{"compound": "tetragonal LaMn2ThTe8", "space_group": "P4mm", "method": "r2SCAN+rVV10", "site magnetic moment (max.) [μ_B]": 4.23, "magnetization [T]": 0.00, "Fermi-level spin polarization magnitude [%]": 0.00, "magnetic energy difference ΔE = E_other − EFM (lowest-energy other order) [meV per magnetic atom]": -345}
{"compound": "rhombohedral La3BiFe4O12", "space_group": "R3", "method": "r2SCAN+U", "site magnetic moment (max.) [μ_B]": 3.93, "magnetization [T]": 0.00, "magnetic energy difference ΔE = E_other − EFM (lowest-energy other order) [meV per magnetic atom]": -241.4}
{"compound": "Ca5MnCl12", "space_group": "C2/m", "method": "r2SCAN+U+rVV10", "remark": "the magnetic order is undecided", "site magnetic moment (max.) [μ_B]": 4.53, "magnetization [T]": 0.12, "magnetic energy difference ΔE = E_other − EFM (lowest-energy other order) [meV per magnetic atom]": 0.0}
{"compound": "monoclinic NdCrOS2", "space_group": "C2/m", "method": "r2SCAN", "remark": "4f moments left out; the magnetic order is undecided", "site magnetic moment (max.) [μ_B]": 2.77, "magnetization [T]": 0.41, "magnetic energy difference ΔE = E_other − EFM (lowest-energy other order) [meV per magnetic atom]": 0.0}
{"compound": "La4Bi2Mn2O4Te", "space_group": "I4/mmm", "method": "HSE06", "site magnetic moment (max.) [μ_B]": 4.39, "magnetization [T]": 0.00}
{"compound": "tetragonal Ni4MnO5", "space_group": "I4/m", "method": "r2SCAN+U", "site magnetic moment (max.) [μ_B]": 4.15, "magnetization [T]": 0.00, "magnetic energy difference ΔE = E_other − EFM (lowest-energy other order) [meV per magnetic atom]": -93}
{"compound": "La3IrBe3B2", "space_group": "P-62m", "method": "r2SCAN", "site magnetic moment (max.) [μ_B]": 0.12, "magnetization [T]": 0.10, "Fermi-level spin polarization magnitude [%]": 28}
{"compound": "triclinic Zr11VO24", "space_group": "P1", "method": "r2SCAN+U", "remark": "the magnetic order is undecided", "site magnetic moment (max.) [μ_B]": 0.76, "magnetization [T]": 0.03, "magnetic energy difference ΔE = E_other − EFM (lowest-energy other order) [meV per magnetic atom]": 0.0}
{"compound": "monoclinic BeB11C3", "space_group": "Cm", "method": "r2SCAN", "site magnetic moment (max.) [μ_B]": 0.22, "magnetization [T]": 0.00, "magnetic energy difference ΔE = E_other − EFM (lowest-energy other order) [meV per magnetic atom]": -55}
{"compound": "Be3Fe2Si6O18", "space_group": "P6/mcc", "method": "r2SCAN+U", "site magnetic moment (max.) [μ_B]": 4.09, "magnetization [T]": 0.00, "magnetic energy difference ΔE = E_other − EFM (lowest-energy other order) [meV per magnetic atom]": -4}
{"compound": "trigonal CaLa5", "space_group": "P-3m1", "method": "r2SCAN", "site magnetic moment (max.) [μ_B]": 0.41, "magnetization [T]": 0.00, "Fermi-level spin polarization magnitude [%]": 0.00, "magnetic energy difference ΔE = E_other − EFM (lowest-energy other order) [meV per magnetic atom]": -20}
{"compound": "zeta-Mn2N", "method": "r2SCAN", "site magnetic moment (max.) [μ_B]": 3.20, "magnetization [T]": 0.00, "Fermi-level spin polarization magnitude [%]": 0.00, "magnetic energy difference ΔE = E_other − EFM (lowest-energy other order) [meV per magnetic atom]": -184, "experiment": "ordered moment = 1.4 μB (ξ-Fe2N type, for Mn, 230 K, neutron diffraction)"}
{"compound": "Ca3VO4", "space_group": "I4/mmm", "method": "r2SCAN+U", "site magnetic moment (max.) [μ_B]": 2.27, "magnetization [T]": 0.00, "magnetic energy difference ΔE = E_other − EFM (lowest-energy other order) [meV per magnetic atom]": -44}
{"compound": "monoclinic MnV2O6", "space_group": "C2/m", "method": "r2SCAN+U", "remark": "the magnetic order is undecided", "site magnetic moment (max.) [μ_B]": 4.10, "magnetization [T]": 0.50, "magnetic energy difference ΔE = E_other − EFM (lowest-energy other order) [meV per magnetic atom]": 0.0}
{"compound": "trigonal Fe3GaGeTe3", "space_group": "P-3m1", "method": "r2SCAN", "remark": "the magnetic order is undecided", "site magnetic moment (max.) [μ_B]": 2.81, "magnetization [T]": 0.45, "Fermi-level spin polarization magnitude [%]": 28, "magnetic energy difference ΔE = E_other − EFM (lowest-energy other order) [meV per magnetic atom]": 0.0}
{"compound": "tetragonal NbAu4", "space_group": "I4/m", "method": "r2SCAN", "site magnetic moment (max.) [μ_B]": 0.78, "magnetization [T]": 0.15, "Fermi-level spin polarization magnitude [%]": 44, "magnetic energy difference ΔE = E_other − EFM (lowest-energy other order) [meV per magnetic atom]": 35}
{"compound": "VCoP", "space_group": "F-43m", "method": "r2SCAN", "site magnetic moment (max.) [μ_B]": 1.05, "magnetization [T]": 0.31, "Fermi-level spin polarization magnitude [%]": 100, "magnetic energy difference ΔE = E_other − EFM (lowest-energy other order) [meV per magnetic atom]": 71}
{"compound": "monoclinic Ag2NiPdO4", "space_group": "P2/m", "method": "r2SCAN+U", "site magnetic moment (max.) [μ_B]": 1.67, "magnetization [T]": 0.00, "Fermi-level spin polarization magnitude [%]": 0.00, "magnetic energy difference ΔE = E_other − EFM (lowest-energy other order) [meV per magnetic atom]": -6.6}
{"compound": "L12 Fe3Pd", "method": "r2SCAN", "site magnetic moment (max.) [μ_B]": 3.09, "magnetization [T]": 2.06, "Fermi-level spin polarization magnitude [%]": 70, "magnetic energy difference ΔE = E_other − EFM (lowest-energy other order) [meV per magnetic atom]": 126}
{"compound": "triclinic Cs5NiO2(O2)2", "space_group": "P-1", "method": "r2SCAN+U", "remark": "the magnetic order is undecided", "site magnetic moment (max.) [μ_B]": 0.84, "magnetization [T]": 0.04, "magnetic energy difference ΔE = E_other − EFM (lowest-energy other order) [meV per magnetic atom]": 0.0}
{"compound": "hexagonal HfTiCrC3", "space_group": "P-6m2", "method": "r2SCAN", "site magnetic moment (max.) [μ_B]": 1.13, "magnetization [T]": 0.00, "Fermi-level spin polarization magnitude [%]": 0.00, "magnetic energy difference ΔE = E_other − EFM (lowest-energy other order) [meV per magnetic atom]": -59.6}
{"compound": "MgVS2", "space_group": "P4/mmm", "method": "r2SCAN+rVV10", "site magnetic moment (max.) [μ_B]": 2.44, "magnetization [T]": 0.00, "magnetic energy difference ΔE = E_other − EFM (lowest-energy other order) [meV per magnetic atom]": -129}
{"compound": "Mn5Fe2", "space_group": "C2/c", "method": "r2SCAN", "site magnetic moment (max.) [μ_B]": 3.58, "magnetization [T]": 0.00, "Fermi-level spin polarization magnitude [%]": 0.00}
{"compound": "monoclinic BaCr2VO6", "space_group": "C2/m", "method": "r2SCAN+U", "site magnetic moment (max.) [μ_B]": 2.36, "magnetization [T]": 0.00, "magnetic energy difference ΔE = E_other − EFM (lowest-energy other order) [meV per magnetic atom]": -28}